Calculated properties

Task: estimate the PBEsol result for a single Ir adatom on a clean TiN(111) slab terminated by Ti (unreacted with the surface) (remark: the same calculation in r2SCAN+rVV10 missed its lab check; includes a change of the slab's own moment; the program warned about an electronic state; the slab's magnetism may be an artefact).
Answer: adatom adsorption energy vs. free atom, sign chosen so that positive means bound 8.66 eV